Benchmark for β-LiSn (I41/amd)

Lattice constant a. Calculations give 4.433 Å with r2SCAN meta-GGA. In the lab it is 4.387 Å (β).

Lattice constant c. Calculations give 25.72 Å with r2SCAN meta-GGA. Experiment gives 25.511 Å (β).